Calculated properties

Calculations on a C atom (bonded to 3 H and C; 2.1 Å above the adsorbate-free surface's top heavy atom; one of 2 alike) of intact adsorbed AlEt3 on bare Ge(100), with buckled dimers (p(2×2)) (coverage 0.78 per nm²) with r2SCAN+rVV10 (remark: at best metastable, as a reacted form is lower) yield a shortest C–H bond length of 1.09 Å, a longest C–H bond length of 1.11 Å and an internuclear distance of the carbon-carbon bond of 1.53 Å.

Calculations on a C atom (in CH3; bonded to 3 H, and to Ru of the surface) of the adsorbed product of the step InMe3 → InMe2* + Me* on O(2×2)/Ru(0001) surface with hcp-site O at 1/4 ML coverage (coverage 0.99 per nm²) with r2SCAN+rVV10 (remark: the product may have lower forms) yield a shortest C–H bond length of 1.09 Å, a longest C–H bond length of 1.10 Å, a distance from adsorbate C to the bonded surface Ru atom of 2.15 Å and a height relative to the topmost heavy atom of the surface before adsorption of 1.0 Å.

With r2SCAN+rVV10, we obtain for a C atom (in C8H24N4Ta; bonded to 3 H and N; one of 8 alike) of the adsorbed product of the step O-H* + Ta(NMe2)5 → O-Ta(NMe2)4* + HNMe2 on (0001) face of wurtzite-structure ZnO after hydroxylation, carrying 5.6 OH bridges per nm² (coverage 0.92 per nm²) (remark: the slab has an unscreened polarization field; the product may have lower forms) a shortest C–H bond length of 1.09 Å, a longest C–H bond length of 1.11 Å, a length of the C–N bond of 1.44 Å and a height relative to the topmost heavy atom of the surface before adsorption of 2.3 Å.

With r2SCAN+rVV10, we obtain for a C atom (in C4H13N2Si; bonded to 3 H and N; one of 4 alike) of the adsorbed product of the step N-H* + SiH(NMe2)3 → N-SiH(NMe2)2* + HNMe2 on AlN (101̄0) face with all top aluminum sites singly occupied by NH₂ and all top nitrogen sites singly occupied by hydrogen (coverage 1.08 per nm²) (remark: the product may have lower forms) a shortest C–H bond length of 1.09 Å, a longest C–H bond length of 1.10 Å, a length of the C–N bond of 1.45 Å and a height relative to the topmost heavy atom of the surface before adsorption of 3.4 Å.

Calculations on a C atom (in C2H5Zn; bonded to 2 H, C and Zn) of reacted ZnEt2 (split into C2H5Zn (on N) and C2H5 (on Si)) on bare (101̄0)-oriented β-Si₃N₄ surface (coverage 0.76 per nm²) with r2SCAN+rVV10 (remark: other products may be lower) yield a shortest C–H bond length of 1.09 Å, a longest C–H bond length of 1.10 Å, an internuclear distance of the carbon-carbon bond of 1.53 Å, a length of the C–Zn bond of 1.94 Å and a height relative to the topmost heavy atom of the surface before adsorption of 3.2 Å.

With r2SCAN+rVV10, we obtain for a C atom (bonded to 3 H and N; one of 4 alike) of intact adsorbed Zr(NEtMe)4 on amorphous Al₂O₃ bearing 7.2 OH groups per square nanometer (coverage 0.45 per nm²) (remark: one small patch, and a learned potential made the glass; the surface is metastable, as it has a lower form; at best metastable, as a reacted form is lower; a bond of the surface opens) a shortest C–H bond length of 1.09 Å, a longest C–H bond length of 1.10 Å, a length of the C–N bond of 1.48 Å and a height relative to the topmost heavy atom of the surface before adsorption of 0.5 Å.